First-principles data

Q: What does r2SCAN+rVV10 give for TaCl5 adsorbed on Ru(0001)-(2×2)-O with 0.25 ML O in hcp hollows (non-dissociative adsorption, θ = 0.99 nm⁻²)?
A: The distortion energy of the surface on adsorption is 0.33 eV, the deformation energy of the adsorbate is 2.18 eV, the E_int between the deformed adsorbate and surface is -5.59 eV, the E_ads,nl (nonlocal dispersion part of the adsorption energy) is -0.93 eV, the zero-point vibrational energy difference upon adsorption is 0.02 eV and the ω_max of the adsorbate (harmonic) is 369 cm⁻¹.

Task: estimate the r2SCAN+rVV10 result for SiMe3(OEt) adsorbed on α-cristobalite SiO2(101) with 4.9 single silanols per nm² (coverage 0.61 per nm², intact).
Answer: distortion energy of the surface on adsorption 0.11 eV, deformation energy of the adsorbate 0.03 eV, E_int between the deformed adsorbate and surface -1.01 eV and E_ads,nl (nonlocal dispersion part of the adsorption energy) -0.35 eV

Q: What does r2SCAN+rVV10 give for InMe3 adsorbed on chlorinated monoclinic HfO2(-111), with 2.3 terminal Cl and 6.9 bridging Cl per nm² (non-dissociative adsorption, θ = 0.76 nm⁻²) (remark: at best metastable, as a reacted form is lower in r2SCAN+rVV10)?
A: The distortion energy of the surface on adsorption is 0.02 eV, the deformation energy of the adsorbate is 0.02 eV, the E_int between the deformed adsorbate and surface is -0.62 eV and the E_ads,nl (nonlocal dispersion part of the adsorption energy) is -0.31 eV.

Q: What does r2SCAN+rVV10 give for SiH2(NEt2)2 adsorbed on Si(111), with one CH3 on each top Si atom (coverage 0.65 per nm², intact)?
A: The distortion energy of the surface on adsorption is 0.00 eV, the deformation energy of the adsorbate is 0.06 eV, the E_int between the deformed adsorbate and surface is -0.60 eV and the E_ads,nl (nonlocal dispersion part of the adsorption energy) is -0.45 eV.

Q: What does r2SCAN+rVV10 give for Zr(NEtMe)4 adsorbed on amorphous Al2O3 with 7.2 F per nm² (coverage 0.45 per nm², intact) (remark: one small patch, and a learned potential made the glass; the surface is metastable, as it has a lower form)?
A: The distortion energy of the surface on adsorption is 2.45 eV, the deformation energy of the adsorbate is 1.88 eV, the E_int between the deformed adsorbate and surface is -7.10 eV and the E_ads,nl (nonlocal dispersion part of the adsorption energy) is -1.04 eV.

Q: What does r2SCAN+rVV10 give for EtOH adsorbed on bare β-Si3N4(0001) (non-dissociative adsorption, θ = 0.67 nm⁻²) (remark: the surface is metastable, as it has a lower form; at best metastable, as a reacted form is lower in r2SCAN+rVV10)?
A: The distortion energy of the surface on adsorption is 0.08 eV, the deformation energy of the adsorbate is 0.13 eV, the E_int between the deformed adsorbate and surface is -0.71 eV and the E_ads,nl (nonlocal dispersion part of the adsorption energy) is -0.22 eV.

Task: estimate the r2SCAN+rVV10 result for atomic N adsorbed on TiN(111), with a full layer of O in the places of the next N (θ = 1.08 nm⁻²) (remark: an idealized termination; a bond of the surface opens).
Answer: distortion energy of the surface on adsorption 4.41 eV, E_int between the deformed adsorbate and surface -6.27 eV, E_ads,nl (nonlocal dispersion part of the adsorption energy) 0.03 eV, zero-point vibrational energy difference upon adsorption 0.11 eV and ω_max of the adsorbate (harmonic) 1085 cm⁻¹

Q: What does r2SCAN+rVV10 give for HfCp2Me2 adsorbed on bare W(110) (non-dissociative adsorption, θ = 0.88 nm⁻²) (remark: partly dissociated, with a bond stretched by over 18%; at best metastable, as a reacted form is lower in r2SCAN+rVV10)?
A: The distortion energy of the surface on adsorption is 0.41 eV, the deformation energy of the adsorbate is 9.54 eV, the E_int between the deformed adsorbate and surface is -12.68 eV and the E_ads,nl (nonlocal dispersion part of the adsorption energy) is -1.38 eV.